Simulation summary

Compound	System	Theory	Remark	ΔE‡ (from the adsorbed state) [eV]	Saddle-point energy relative to the separated reactants [eV]	Energy barrier of the reverse step [eV]
otherwise hydrogen-covered silicon (110) surface	reaction SbH3(g) → SbH2* + H* (dissociative adsorption) at two bonded surface atoms (bare Si and bare Si), surface supercell of 1.25 nm²	RPBE//r²SCAN+rVV10	r2SCAN+rVV10 missed its lab check on barriers	0.08	0.09	2.11